| crystal | symmetry | functional | remark | result |
|---|---|---|---|---|
| rubidium potassium cobalt fluoride Rb2KCoF6 | C2/m, #12 | HSE06 hybrid DFT | - | calculated direct band gap 4.20 eV |
| C12H9Cl4NO2 | P-1, #2 | HSE06 hybrid DFT | - | calculated direct band gap 3.60 eV; calculated energy gap including spin-orbit interaction 3.52 eV |
| CuLu2RbSe3S | Cmcm, #63 | r2SCAN meta-GGA | - | calculated direct band gap 1.48 eV |
| silver copper selenide Ag3CuSe2 | I4132, #214 | HSE06 hybrid DFT | - | calculated direct band gap 0.56 eV; calculated energy gap including spin-orbit interaction 0.56 eV; calculated smallest same-k valence-to-conduction gap with SOC 0.56 eV |
| cesium manganese selenide Cs2MnSe2 | Ibam, #72 | HSE06 hybrid DFT | - | calculated direct band gap 3.43 eV |
| C20S2F14 | C2/m, #12 | HSE06 hybrid DFT | - | calculated direct band gap 2.71 eV; calculated energy gap including spin-orbit interaction 2.68 eV |
| C8H18Cl3O5Pr | P-1, #2 | HSE06 hybrid DFT | 4f levels left out | calculated direct band gap 6.57 eV |
| Ba5Co5O13Cl | C2/m | r²SCAN+U | - | calculated direct band gap 0.60 eV |
| UNaBrCl4 | C2/m, #12 | HSE06 hybrid DFT | - | calculated direct band gap 3.13 eV |
| yttrium gallium titanium oxide Y3Ga5TiO14 | P321, #150 | HSE06 hybrid DFT | - | calculated direct band gap 4.96 eV; calculated energy gap including spin-orbit interaction 4.96 eV |
| C12H34B12N4 | P-1, #2 | r²SCAN+rVV10 | - | calculated direct band gap 4.95 eV |
| CeGaO3 | Pnma | HSE06 hybrid DFT | - | calculated direct band gap 3.39 eV |
| potassium iridium fluoride K3IrF6 | P21/c, #14 | HSE06 hybrid DFT | - | calculated direct band gap 4.81 eV; calculated energy gap including spin-orbit interaction 4.46 eV; calculated smallest same-k valence-to-conduction gap with SOC 4.46 eV |
| C4H10CaN8O6 | P-1 | HSE06 hybrid DFT | - | calculated direct band gap 2.89 eV; calculated energy gap including spin-orbit interaction 2.87 eV |
| Ca4SiN4 | P21/c, #14 | HSE06 hybrid DFT | - | calculated direct band gap 2.46 eV; calculated energy gap including spin-orbit interaction 2.46 eV |
| SrC2O2N2 (strontium cyanate) | R3c, #161 | HSE06 hybrid DFT | - | calculated direct band gap 5.40 eV; calculated energy gap including spin-orbit interaction 5.38 eV |
| rubidium potassium vanadium iodide Rb2KVI6 | R-3, #148 | r²SCAN+U+rVV10 | - | calculated direct band gap 1.13 eV; calculated energy gap including spin-orbit interaction 0.91 eV |
| sodium indium osmium oxide Na3In3OsO8 | R-3m, #166 | HSE06 hybrid DFT | - | calculated direct band gap 1.32 eV |
| cesium uranium selenide CsUSe3 | Pm-3m, #221 | HSE06 hybrid DFT | - | calculated direct band gap 1.07 eV |
| MgMo2O2(PO4)2 | P-1 | HSE06 hybrid DFT | - | calculated direct band gap 1.94 eV |
| ordered Mg0.25Hg0.25Zn0.5Se | I-42m, #121 | r²SCAN+rVV10 | - | calculated direct band gap 1.45 eV; calculated energy gap including spin-orbit interaction 1.34 eV |
| lithium tantalum oxide Li2TaO3 | Fddd, #70 | HSE06 hybrid DFT | - | calculated direct band gap 1.82 eV; calculated energy gap including spin-orbit interaction 1.52 eV; calculated smallest same-k valence-to-conduction gap with SOC 1.82 eV |
| potassium molybdenum fluoride KMoF4 | P-1, #2 | HSE06 hybrid DFT | - | calculated direct band gap 3.64 eV |
| NaLaN4H8 | Cc, #9 | HSE06 hybrid DFT | - | calculated direct band gap 4.18 eV; calculated energy gap including spin-orbit interaction 4.12 eV |